Relaxed structures from a DFT study of the etch step (*Si)2(*SiCl)SiCl + HCl(g) → (*Si)(*SiCl)SiCl2 + *SiH (HCl breaking the Si-Si back bond; doped with As; As in place of a subsurface Si, two bonds from the site) on Si(100)-(2×1), with one Cl on each dimer atom

They can include metastable forms, forms that only their symmetry keeps from distorting, and reference structures, such as a clean host or a free molecule. Many lattices were held, and may come from another functional. Learned potentials proposed many of the starting structures, and made any amorphous part.

A slab (1 As, 8 Cl, 16 H and 55 Si atoms, net moment 1 μB), relaxed in r2SCAN+rVV10 with the first 32 atoms held:
80
Lattice="10.8715 0 0 0 10.8715 0 0 0 22.5" pbc="T T F"
H 0.805 0.805 6.004
H 6.24 0.804 6
H 1.913 1.913 6.004
H 7.35 1.914 6
H 3.523 3.523 6.004
H 8.958 3.522 6
H 4.63 4.63 6.004
H 10.068 4.632 6
H 0.804 6.24 6
H 6.241 6.241 6.004
H 1.914 7.35 6
H 7.348 7.348 6.004
H 3.522 8.958 6
H 8.959 8.959 6.004
H 4.632 10.068 6
H 10.066 10.066 6.004
Si 0 0 6.927
Si 5.436 0 6.927
Si 2.718 2.718 6.927
Si 8.154 2.718 6.927
Si 0 5.436 6.927
Si 5.436 5.436 6.927
Si 2.718 8.154 6.927
Si 8.154 8.154 6.927
Si 4.077 1.359 8.286
Si 9.513 1.359 8.286
Si 1.359 4.077 8.286
Si 6.795 4.077 8.286
Si 4.077 6.795 8.286
Si 9.513 6.795 8.286
Si 1.359 9.513 8.286
Si 6.795 9.513 8.286
Si 8.135 0.018 9.639
Si 5.469 2.689 9.637
Si 10.853 2.736 9.639
Si 8.183 5.402 9.637
Si 2.688 5.469 9.637
Si 0.019 8.135 9.639
Si 5.402 8.183 9.637
Si 2.736 10.853 9.639
Si 1.353 1.353 10.913
Si 4.022 4.022 10.877
Si 6.848 6.849 10.877
Si 9.519 9.518 10.912
Si 6.798 1.355 11.064
Si 9.517 4.074 11.064
Si 1.355 6.797 11.065
Si 4.073 9.517 11.064
Si 0 0 12.233
Si 2.702 2.701 12.243
As 5.435 5.435 12.191
Si 8.171 8.169 12.241
Si 8.16 2.712 12.445
Si 2.712 8.159 12.445
Si 5.436 0 12.454
Si 0 5.435 12.455
Si 9.579 1.293 13.711
Si 4.006 1.414 13.702
Si 1.414 4.005 13.702
Si 6.752 4.121 13.72
Si 4.12 6.752 13.721
Si 9.458 6.866 13.701
Si 6.868 9.458 13.7
Si 1.293 9.579 13.71
Si 2.211 0.502 14.913
Si 0.503 2.21 14.914
Si 4.918 3.215 14.885
Si 3.216 4.916 14.885
Si 7.657 5.956 14.885
Si 5.956 7.658 14.884
Si 10.37 8.661 14.913
Si 8.662 10.369 14.913
Cl 2.715 0.014 16.848
Cl 0.018 2.714 16.85
Cl 5.459 2.75 16.814
Cl 8.123 5.421 16.815
Cl 2.751 5.452 16.816
Cl 5.42 8.132 16.812
Cl 10.858 8.156 16.848
Cl 8.155 10.855 16.848

A slab (1 As, 9 Cl, 17 H and 55 Si atoms, net moment 1 μB), relaxed in r2SCAN+rVV10 with the first 32 atoms held:
82
Lattice="10.8715 0 0 0 10.8715 0 0 0 27.5" pbc="T T F"
H 0.805 0.805 6.004
H 6.24 0.804 6
H 1.913 1.913 6.004
H 7.35 1.914 6
H 3.523 3.523 6.004
H 8.958 3.522 6
H 4.63 4.63 6.004
H 10.068 4.632 6
H 0.804 6.24 6
H 6.241 6.241 6.004
H 1.914 7.35 6
H 7.348 7.348 6.004
H 3.522 8.958 6
H 8.959 8.959 6.004
H 4.632 10.068 6
H 10.066 10.066 6.004
Si 0 0 6.927
Si 5.436 0 6.927
Si 2.718 2.718 6.927
Si 8.154 2.718 6.927
Si 0 5.436 6.927
Si 5.436 5.436 6.927
Si 2.718 8.154 6.927
Si 8.154 8.154 6.927
Si 4.077 1.359 8.286
Si 9.513 1.359 8.286
Si 1.359 4.077 8.286
Si 6.795 4.077 8.286
Si 4.077 6.795 8.286
Si 9.513 6.795 8.286
Si 1.359 9.513 8.286
Si 6.795 9.513 8.286
Si 8.139 0.015 9.635
Si 5.463 2.696 9.635
Si 10.857 2.732 9.635
Si 8.177 5.407 9.635
Si 2.688 5.478 9.638
Si 0.028 8.134 9.641
Si 5.394 8.183 9.636
Si 2.737 10.844 9.641
Si 1.351 1.341 10.911
Si 4.021 4.039 10.881
Si 6.83 6.846 10.878
Si 9.533 9.521 10.909
Si 6.787 1.345 11.045
Si 9.532 4.086 11.046
Si 1.377 6.818 11.08
Si 4.052 9.49 11.078
Si 2.698 2.704 12.223
As 5.402 5.469 12.224
Si 8.17 8.169 12.214
Si 0.02 10.854 12.254
Si 8.161 2.715 12.386
Si 0.023 5.449 12.439
Si 5.416 10.854 12.429
Si 2.708 8.161 12.531
Si 9.566 1.314 13.656
Si 3.995 1.399 13.667
Si 1.427 4.017 13.688
Si 6.762 4.108 13.655
Si 9.473 6.878 13.666
Si 6.858 9.456 13.666
Si 1.285 9.594 13.813
Si 4.103 6.749 13.865
Si 4.98 3.157 14.831
Si 7.711 5.897 14.831
Si 2.188 0.593 14.938
Si 0.454 2.253 14.877
Si 3.253 4.807 14.934
Si 6.058 7.621 14.876
Si 10.274 8.695 14.924
Si 8.617 10.426 14.865
Cl 2.623 8.108 16.397
Cl 5.61 2.66 16.724
Cl 8.176 5.309 16.745
H 3.875 8.231 16.749
Cl 8.116 0.088 16.788
Cl 10.765 2.752 16.791
Cl 2.709 0.462 16.927
Cl 2.833 4.909 16.945
Cl 5.889 8.086 16.916
Cl 10.399 8.188 16.919

A slab (1 As, 9 Cl, 17 H and 55 Si atoms, net moment 1 μB), relaxed in r2SCAN+rVV10 with the first 32 atoms held:
82
Lattice="10.8715 0 0 0 10.8715 0 0 0 27.5" pbc="T T F"
H 0.805 0.805 6.004
H 6.24 0.804 6
H 1.913 1.913 6.004
H 7.35 1.914 6
H 3.523 3.523 6.004
H 8.958 3.522 6
H 4.63 4.63 6.004
H 10.068 4.632 6
H 0.804 6.24 6
H 6.241 6.241 6.004
H 1.914 7.35 6
H 7.348 7.348 6.004
H 3.522 8.958 6
H 8.959 8.959 6.004
H 4.632 10.068 6
H 10.066 10.066 6.004
Si 0 0 6.927
Si 5.436 0 6.927
Si 2.718 2.718 6.927
Si 8.154 2.718 6.927
Si 0 5.436 6.927
Si 5.436 5.436 6.927
Si 2.718 8.154 6.927
Si 8.154 8.154 6.927
Si 4.077 1.359 8.286
Si 9.513 1.359 8.286
Si 1.359 4.077 8.286
Si 6.795 4.077 8.286
Si 4.077 6.795 8.286
Si 9.513 6.795 8.286
Si 1.359 9.513 8.286
Si 6.795 9.513 8.286
Si 8.133 0.014 9.641
Si 5.467 2.688 9.638
Si 10.854 2.739 9.635
Si 8.172 5.416 9.638
Si 2.709 5.46 9.636
Si 0.017 8.136 9.632
Si 5.41 8.172 9.647
Si 2.745 10.837 9.647
Si 1.364 1.358 10.909
Si 4.094 4.074 10.909
Si 6.791 6.791 10.926
Si 9.509 9.508 10.926
Si 1.372 6.807 11.046
Si 6.79 1.346 11.073
Si 9.521 4.091 11.056
Si 4.07 9.488 11.099
Si 10.847 0.036 12.234
Si 2.728 2.719 12.223
As 5.302 5.56 12.316
Si 8.155 8.139 12.257
Si 8.127 2.759 12.423
Si 0.035 5.454 12.428
Si 2.632 8.194 12.487
Si 5.417 10.86 12.479
Si 4.009 1.433 13.711
Si 9.57 1.378 13.668
Si 1.425 4.014 13.68
Si 6.718 4.2 13.673
Si 9.53 6.887 13.697
Si 6.935 9.515 13.721
Si 1.256 9.653 13.75
Si 3.581 6.985 14.289
H 5.117 7.306 14.516
Si 2.188 0.59 14.933
Si 0.474 2.26 14.883
Si 4.968 3.22 14.891
Si 7.838 5.872 14.915
Si 10.324 8.728 14.94
Si 8.688 10.477 14.887
Si 3.169 4.798 15.021
Si 6.572 7.801 15.222
Cl 2.898 8.098 15.926
Cl 8.143 0.134 16.799
Cl 5.553 2.711 16.793
Cl 10.811 2.69 16.819
Cl 8.37 5.149 16.759
Cl 2.638 0.332 16.925
Cl 10.592 8.249 16.922
Cl 2.653 4.892 17.01
Cl 6.055 8.106 17.166

A slab (1 As, 9 Cl, 17 H and 55 Si atoms, net moment 1 μB), relaxed in r2SCAN+rVV10 with the first 32 atoms held:
82
Lattice="10.8715 0 0 0 10.8715 0 0 0 27.5" pbc="T T F"
H 0.805 0.805 6.004
H 6.24 0.804 6
H 1.913 1.913 6.004
H 7.35 1.914 6
H 3.523 3.523 6.004
H 8.958 3.522 6
H 4.63 4.63 6.004
H 10.068 4.632 6
H 0.804 6.24 6
H 6.241 6.241 6.004
H 1.914 7.35 6
H 7.348 7.348 6.004
H 3.522 8.958 6
H 8.959 8.959 6.004
H 4.632 10.068 6
H 10.066 10.066 6.004
Si 0 0 6.927
Si 5.436 0 6.927
Si 2.718 2.718 6.927
Si 8.154 2.718 6.927
Si 0 5.436 6.927
Si 5.436 5.436 6.927
Si 2.718 8.154 6.927
Si 8.154 8.154 6.927
Si 4.077 1.359 8.286
Si 9.513 1.359 8.286
Si 1.359 4.077 8.286
Si 6.795 4.077 8.286
Si 4.077 6.795 8.286
Si 9.513 6.795 8.286
Si 1.359 9.513 8.286
Si 6.795 9.513 8.286
Si 8.127 0.023 9.643
Si 5.461 2.684 9.641
Si 10.862 2.733 9.645
Si 8.201 5.396 9.636
Si 2.69 5.47 9.639
Si 0.007 8.129 9.625
Si 5.402 8.192 9.632
Si 2.738 10.859 9.646
Si 1.375 1.373 10.942
Si 4.031 4.039 10.9
Si 6.861 6.853 10.856
Si 9.515 9.514 10.904
Si 6.787 1.353 11.081
Si 9.547 4.08 11.083
Si 1.35 6.798 11.056
Si 4.077 9.525 11.076
As 5.447 5.466 12.168
Si 8.174 8.162 12.249
Si 0.008 10.857 12.221
Si 2.699 2.739 12.316
Si 8.16 2.727 12.438
Si 2.703 8.153 12.42
Si 5.412 0.01 12.492
Si 0.057 5.419 12.493
Si 3.675 6.315 13.519
Si 9.565 1.273 13.668
Si 6.761 4.169 13.702
Si 9.505 6.869 13.69
Si 6.878 9.467 13.71
Si 1.315 9.585 13.71
Si 4.007 1.444 13.766
Si 1.411 3.99 13.846
H 4.845 7.175 14.529
Si 5.001 3.239 14.94
Si 7.766 5.927 14.923
Si 10.381 8.677 14.91
Si 8.673 10.37 14.893
Si 2.199 0.497 14.965
Si 0.418 2.156 14.953
Si 6.212 7.723 15.108
Si 3.085 4.679 15.364
Cl 2.766 6.462 16.436
Cl 5.945 2.567 16.643
Cl 10.458 2.53 16.796
Cl 8.303 5.333 16.81
Cl 2.736 10.708 16.837
Cl 8.187 10.776 16.844
Cl 10.733 8.229 16.883
Cl 2.704 3.413 17.069
Cl 5.821 8.171 17.055

A slab (1 As, 9 Cl, 17 H and 55 Si atoms, net moment 1 μB), relaxed in r2SCAN+rVV10 with the first 32 atoms held:
82
Lattice="10.8715 0 0 0 10.8715 0 0 0 27.5" pbc="T T F"
H 0.805 0.805 6.004
H 6.24 0.804 6
H 1.913 1.913 6.004
H 7.35 1.914 6
H 3.523 3.523 6.004
H 8.958 3.522 6
H 4.63 4.63 6.004
H 10.068 4.632 6
H 0.804 6.24 6
H 6.241 6.241 6.004
H 1.914 7.35 6
H 7.348 7.348 6.004
H 3.522 8.958 6
H 8.959 8.959 6.004
H 4.632 10.068 6
H 10.066 10.066 6.004
Si 0 0 6.927
Si 5.436 0 6.927
Si 2.718 2.718 6.927
Si 8.154 2.718 6.927
Si 0 5.436 6.927
Si 5.436 5.436 6.927
Si 2.718 8.154 6.927
Si 8.154 8.154 6.927
Si 4.077 1.359 8.286
Si 9.513 1.359 8.286
Si 1.359 4.077 8.286
Si 6.795 4.077 8.286
Si 4.077 6.795 8.286
Si 9.513 6.795 8.286
Si 1.359 9.513 8.286
Si 6.795 9.513 8.286
Si 2.726 0.009 9.619
Si 8.129 0.019 9.643
Si 5.461 2.684 9.64
Si 10.852 2.74 9.647
Si 8.205 5.398 9.633
Si 2.689 5.467 9.644
Si 0.018 8.123 9.634
Si 5.4 8.182 9.646
Si 1.346 1.356 10.927
Si 3.994 3.994 10.893
Si 6.858 6.812 10.875
Si 9.504 9.492 10.902
Si 4.041 9.557 11.036
Si 6.781 1.35 11.079
Si 9.534 4.078 11.093
Si 1.342 6.783 11.076
As 5.446 5.367 12.183
Si 10.845 10.854 12.21
Si 2.687 2.689 12.294
Si 8.168 8.148 12.256
Si 8.143 2.72 12.447
H 5.371 8.02 12.449
Si 2.626 8.243 12.401
Si 0.034 5.425 12.517
Si 5.424 10.86 12.482
Si 4.486 7.218 13.37
Si 9.55 1.268 13.666
Si 4.003 1.413 13.747
Si 6.759 4.143 13.739
Si 9.479 6.869 13.721
Si 6.913 9.484 13.739
Si 1.261 9.609 13.723
Si 1.423 3.961 13.801
Si 0.413 2.16 14.914
Si 7.697 5.956 14.925
Si 10.365 8.671 14.937
Si 8.686 10.386 14.938
Si 2.188 0.502 14.956
Si 5.009 3.166 14.959
Si 6.068 7.712 15.016
Si 3.022 4.424 15.484
Cl 2.891 6.435 15.958
Cl 5.872 2.463 16.693
Cl 10.446 2.629 16.738
Cl 8.165 5.399 16.848
Cl 10.805 8.18 16.887
Cl 2.698 10.764 16.856
Cl 8.213 10.769 16.902
Cl 5.599 8.14 16.96
Cl 2.643 3.545 17.306

A slab (1 As, 9 Cl, 17 H and 55 Si atoms, net moment 1 μB), relaxed in r2SCAN+rVV10 with the first 32 atoms held:
82
Lattice="10.8715 0 0 0 10.8715 0 0 0 27.5" pbc="T T F"
H 0.805 0.805 6.004
H 6.24 0.804 6
H 1.913 1.913 6.004
H 7.35 1.914 6
H 3.523 3.523 6.004
H 8.958 3.522 6
H 4.63 4.63 6.004
H 10.068 4.632 6
H 0.804 6.24 6
H 6.241 6.241 6.004
H 1.914 7.35 6
H 7.348 7.348 6.004
H 3.522 8.958 6
H 8.959 8.959 6.004
H 4.632 10.068 6
H 10.066 10.066 6.004
Si 0 0 6.927
Si 5.436 0 6.927
Si 2.718 2.718 6.927
Si 8.154 2.718 6.927
Si 0 5.436 6.927
Si 5.436 5.436 6.927
Si 2.718 8.154 6.927
Si 8.154 8.154 6.927
Si 4.077 1.359 8.286
Si 9.513 1.359 8.286
Si 1.359 4.077 8.286
Si 6.795 4.077 8.286
Si 4.077 6.795 8.286
Si 9.513 6.795 8.286
Si 1.359 9.513 8.286
Si 6.795 9.513 8.286
Si 8.141 0.013 9.636
Si 5.465 2.695 9.636
Si 10.857 2.733 9.636
Si 8.177 5.407 9.636
Si 2.688 5.478 9.637
Si 0.029 8.133 9.641
Si 5.395 8.182 9.639
Si 2.738 10.842 9.64
Si 1.352 1.338 10.909
Si 4.029 4.045 10.881
Si 6.831 6.845 10.885
Si 9.529 9.516 10.912
Si 6.788 1.342 11.048
Si 9.531 4.088 11.048
Si 1.378 6.817 11.083
Si 4.053 9.491 11.081
Si 2.699 2.706 12.215
As 5.401 5.473 12.231
Si 8.169 8.169 12.226
Si 0.018 10.851 12.251
Si 8.159 2.717 12.388
Si 0.016 5.456 12.442
Si 5.423 10.849 12.433
Si 2.714 8.156 12.533
Si 9.562 1.309 13.653
Si 4.005 1.406 13.659
Si 1.426 4.02 13.675
Si 6.765 4.115 13.662
Si 9.472 6.88 13.684
Si 6.853 9.446 13.681
Si 1.272 9.574 13.81
Si 4.119 6.762 13.879
Si 4.975 3.166 14.836
Si 7.707 5.902 14.848
Si 2.174 0.597 14.882
Si 0.448 2.259 14.866
Si 3.247 4.814 14.917
Si 6.056 7.633 14.938
Si 8.609 10.431 14.87
Si 10.267 8.699 14.951
Cl 2.706 7.981 16.453
Cl 5.561 2.676 16.744
Cl 8.197 5.278 16.744
H 2.842 9.262 16.674
Cl 8.103 0.133 16.779
Cl 10.791 2.723 16.799
Cl 2.692 0.408 16.908
Cl 2.777 4.927 16.921
Cl 5.932 8.108 16.937
Cl 10.37 8.231 16.954

A slab (1 As, 9 Cl, 17 H and 55 Si atoms, net moment 1 μB), relaxed in r2SCAN+rVV10 with the first 32 atoms held:
82
Lattice="10.8715 0 0 0 10.8715 0 0 0 27.5" pbc="T T F"
H 0.805 0.805 6.004
H 6.24 0.804 6
H 1.913 1.913 6.004
H 7.35 1.914 6
H 3.523 3.523 6.004
H 8.958 3.522 6
H 4.63 4.63 6.004
H 10.068 4.632 6
H 0.804 6.24 6
H 6.241 6.241 6.004
H 1.914 7.35 6
H 7.348 7.348 6.004
H 3.522 8.958 6
H 8.959 8.959 6.004
H 4.632 10.068 6
H 10.066 10.066 6.004
Si 0 0 6.927
Si 5.436 0 6.927
Si 2.718 2.718 6.927
Si 8.154 2.718 6.927
Si 0 5.436 6.927
Si 5.436 5.436 6.927
Si 2.718 8.154 6.927
Si 8.154 8.154 6.927
Si 4.077 1.359 8.286
Si 9.513 1.359 8.286
Si 1.359 4.077 8.286
Si 6.795 4.077 8.286
Si 4.077 6.795 8.286
Si 9.513 6.795 8.286
Si 1.359 9.513 8.286
Si 6.795 9.513 8.286
Si 8.141 0.011 9.637
Si 5.462 2.693 9.636
Si 10.851 2.747 9.64
Si 8.191 5.402 9.638
Si 2.679 5.47 9.636
Si 0.019 8.126 9.64
Si 5.41 8.178 9.635
Si 2.731 10.86 9.638
Si 1.35 1.369 10.913
Si 4.003 4.022 10.879
Si 6.867 6.85 10.88
Si 9.518 9.502 10.914
Si 6.811 1.367 11.045
Si 4.064 9.505 11.045
Si 9.536 4.095 11.08
Si 1.331 6.772 11.078
Si 10.869 0.001 12.212
As 5.435 5.433 12.167
Si 2.672 2.728 12.268
Si 8.199 8.142 12.27
Si 5.439 0 12.395
Si 8.178 2.726 12.429
Si 2.693 8.142 12.42
Si 10.867 5.436 12.54
Si 4.019 1.398 13.636
Si 6.857 9.474 13.643
Si 9.589 1.303 13.691
Si 6.765 4.129 13.691
Si 4.111 6.749 13.687
Si 1.283 9.564 13.677
Si 1.402 3.991 13.821
Si 9.457 6.873 13.825
Si 4.965 3.154 14.834
Si 5.911 7.714 14.835
Si 2.273 0.445 14.861
Si 3.31 4.876 14.867
Si 7.56 5.987 14.901
Si 10.346 8.757 14.945
Si 8.608 10.414 14.874
Si 0.537 2.1 14.954
Cl 10.721 5.402 16.547
Cl 5.379 8.241 16.75
Cl 8.023 0.033 16.783
Cl 5.471 2.624 16.753
H 1.124 5.531 16.775
Cl 2.872 10.82 16.764
Cl 3.183 5.411 16.888
Cl 7.644 5.452 16.889
Cl 10.857 8.646 16.936
Cl 0.082 2.185 16.958

A slab (1 As, 9 Cl, 17 H and 55 Si atoms, net moment 1 μB), relaxed in r2SCAN+rVV10 with the first 32 atoms held:
82
Lattice="10.8715 0 0 0 10.8715 0 0 0 27.5" pbc="T T F"
H 0.805 0.805 6.004
H 6.24 0.804 6
H 1.913 1.913 6.004
H 7.35 1.914 6
H 3.523 3.523 6.004
H 8.958 3.522 6
H 4.63 4.63 6.004
H 10.068 4.632 6
H 0.804 6.24 6
H 6.241 6.241 6.004
H 1.914 7.35 6
H 7.348 7.348 6.004
H 3.522 8.958 6
H 8.959 8.959 6.004
H 4.632 10.068 6
H 10.066 10.066 6.004
Si 0 0 6.927
Si 5.436 0 6.927
Si 2.718 2.718 6.927
Si 8.154 2.718 6.927
Si 0 5.436 6.927
Si 5.436 5.436 6.927
Si 2.718 8.154 6.927
Si 8.154 8.154 6.927
Si 4.077 1.359 8.286
Si 9.513 1.359 8.286
Si 1.359 4.077 8.286
Si 6.795 4.077 8.286
Si 4.077 6.795 8.286
Si 9.513 6.795 8.286
Si 1.359 9.513 8.286
Si 6.795 9.513 8.286
Si 8.134 0.02 9.639
Si 5.469 2.688 9.637
Si 10.852 2.737 9.639
Si 8.183 5.402 9.637
Si 2.688 5.469 9.637
Si 0.019 8.135 9.638
Si 5.402 8.183 9.637
Si 2.737 10.853 9.638
Si 1.353 1.353 10.91
Si 4.022 4.022 10.876
Si 6.849 6.849 10.877
Si 9.518 9.518 10.909
Si 6.797 1.356 11.066
Si 9.515 4.074 11.066
Si 1.354 6.797 11.065
Si 4.074 9.517 11.065
Si -0.001 0 12.23
Si 2.701 2.701 12.24
As 5.436 5.435 12.193
Si 8.171 8.17 12.24
Si 8.158 2.713 12.449
Si 2.712 8.159 12.444
Si 5.435 0.001 12.456
Si 10.87 5.436 12.456
Si 9.579 1.292 13.709
Si 4.003 1.415 13.702
Si 1.413 4.003 13.7
Si 6.75 4.12 13.726
Si 4.119 6.752 13.72
Si 9.455 6.867 13.702
Si 6.868 9.458 13.699
Si 1.292 9.579 13.706
Si 2.209 0.5 14.913
Si 0.501 2.21 14.914
Si 4.914 3.215 14.889
Si 3.214 4.916 14.884
Si 7.654 5.958 14.889
Si 5.954 7.659 14.882
Si 10.37 8.662 14.912
Si 8.661 10.37 14.915
Cl 2.71 0.005 16.848
Cl 0.012 2.716 16.846
Cl 5.447 2.742 16.817
Cl 8.122 5.425 16.818
Cl 2.739 5.452 16.815
Cl 5.411 8.139 16.811
Cl 10.865 8.159 16.848
Cl 8.155 10.858 16.847
H 2.746 8.114 18.146
Cl 2.741 8.152 19.426

A slab (1 As, 9 Cl, 17 H and 55 Si atoms, net moment 1 μB), relaxed in r2SCAN+rVV10 with the first 32 atoms held:
82
Lattice="10.8715 0 0 0 10.8715 0 0 0 27.5" pbc="T T F"
H 0.805 0.805 6.004
H 6.24 0.804 6
H 1.913 1.913 6.004
H 7.35 1.914 6
H 3.523 3.523 6.004
H 8.958 3.522 6
H 4.63 4.63 6.004
H 10.068 4.632 6
H 0.804 6.24 6
H 6.241 6.241 6.004
H 1.914 7.35 6
H 7.348 7.348 6.004
H 3.522 8.958 6
H 8.959 8.959 6.004
H 4.632 10.068 6
H 10.066 10.066 6.004
Si 0 0 6.927
Si 5.436 0 6.927
Si 2.718 2.718 6.927
Si 8.154 2.718 6.927
Si 0 5.436 6.927
Si 5.436 5.436 6.927
Si 2.718 8.154 6.927
Si 8.154 8.154 6.927
Si 4.077 1.359 8.286
Si 9.513 1.359 8.286
Si 1.359 4.077 8.286
Si 6.795 4.077 8.286
Si 4.077 6.795 8.286
Si 9.513 6.795 8.286
Si 1.359 9.513 8.286
Si 6.795 9.513 8.286
Si 8.132 0.029 9.638
Si 5.464 2.705 9.64
Si 10.845 2.738 9.628
Si 8.152 5.419 9.634
Si 2.696 5.47 9.641
Si 0.038 8.132 9.636
Si 5.403 8.178 9.646
Si 2.752 10.823 9.64
Si 1.35 1.331 10.866
Si 4.034 4.042 10.898
Si 6.823 6.847 10.919
Si 9.535 9.525 10.882
Si 9.477 4.073 11.028
Si 6.794 1.378 11.067
Si 1.378 6.801 11.08
Si 4.082 9.485 11.104
Si 2.682 2.677 12.179
Si 8.189 8.197 12.21
Si 0.015 10.868 12.211
As 5.414 5.451 12.305
Si 10.815 5.445 12.383
Si 5.436 0.027 12.456
Si 8.15 2.739 12.46
Si 2.746 8.112 12.534
Si 1.331 3.972 13.553
Si 9.614 1.323 13.678
Si 3.98 1.451 13.679
Si 9.465 6.893 13.667
Si 6.943 9.533 13.659
Si 1.318 9.594 13.701
Si 6.78 4.148 13.804
Si 4.203 6.8 13.941
H 2.402 4.874 14.082
Si 2.208 0.53 14.911
Si 0.512 2.238 14.909
Si 7.715 6.022 14.942
Si 6.071 7.815 14.935
Si 10.403 8.669 14.882
Si 8.734 10.4 14.903
Si 4.995 3.115 14.968
Si 3.854 5.126 15.655
Cl 5.777 2.169 16.623
Cl 2.057 5.246 16.646
Cl 5.508 8.697 16.715
Cl 10.793 2.637 16.834
Cl 8.471 5.46 16.772
Cl 0.029 8.204 16.823
Cl 2.661 0.083 16.866
Cl 8.36 10.803 16.882
Cl 5.152 5.508 17.225

A slab (1 As, 9 Cl, 17 H and 55 Si atoms, net moment 1 μB), relaxed in r2SCAN+rVV10 with the first 32 atoms held:
82
Lattice="10.8715 0 0 0 10.8715 0 0 0 27.5" pbc="T T F"
H 0.805 0.805 6.004
H 6.24 0.804 6
H 1.913 1.913 6.004
H 7.35 1.914 6
H 3.523 3.523 6.004
H 8.958 3.522 6
H 4.63 4.63 6.004
H 10.068 4.632 6
H 0.804 6.24 6
H 6.241 6.241 6.004
H 7.348 7.348 6.004
H 1.914 7.35 6
H 3.522 8.958 6
H 8.959 8.959 6.004
H 4.632 10.068 6
H 10.066 10.066 6.004
Si 0 0 6.927
Si 5.436 0 6.927
Si 2.718 2.718 6.927
Si 8.154 2.718 6.927
Si 0 5.436 6.927
Si 5.436 5.436 6.927
Si 2.718 8.154 6.927
Si 8.154 8.154 6.927
Si 4.077 1.359 8.286
Si 9.513 1.359 8.286
Si 1.359 4.077 8.286
Si 6.795 4.077 8.286
Si 4.077 6.795 8.286
Si 9.513 6.795 8.286
Si 1.359 9.513 8.286
Si 6.795 9.513 8.286
Si 2.723 0.011 9.634
Si 8.126 0.022 9.638
Si 5.453 2.692 9.641
Si 10.857 2.737 9.648
Si 8.215 5.387 9.637
Si 2.688 5.461 9.641
Si 0.024 8.114 9.635
Si 5.402 8.19 9.626
Si 6.874 6.851 10.832
Si 1.359 1.38 10.946
Si 4.005 4.013 10.902
Si 9.515 9.502 10.881
Si 4.077 9.555 11.026
Si 6.78 1.359 11.065
Si 9.548 4.068 11.102
Si 1.352 6.777 11.079
As 5.472 5.461 12.127
Si 8.175 8.156 12.219
Si 10.85 10.854 12.195
Si 2.695 2.717 12.33
Si 8.136 2.713 12.444
Si 2.699 8.22 12.373
Si 5.416 0.006 12.465
Si 0.049 5.406 12.54
Si 4.173 6.852 13.559
Si 9.509 1.218 13.657
Si 6.722 4.15 13.694
Si 9.446 6.844 13.691
Si 6.843 9.425 13.668
Si 1.266 9.574 13.674
Si 3.982 1.39 13.765
Si 1.403 3.927 13.886
H 3.344 5.685 13.992
Si 0.358 2.105 14.931
Si 7.637 5.957 14.885
Si 5.941 7.649 14.885
Si 10.361 8.631 14.882
Si 8.635 10.304 14.899
Si 2.153 0.447 14.954
Si 5.011 3.142 14.954
Si 3.011 4.301 15.642
Cl 6.012 2.43 16.61
Cl 2.915 6.144 16.563
Cl 10.35 2.644 16.719
Cl 8.068 5.482 16.837
Cl 10.812 8.121 16.824
Cl 5.517 8.224 16.809
Cl 2.675 10.575 16.803
Cl 8.216 10.674 16.876
Cl 2.661 3.062 17.263
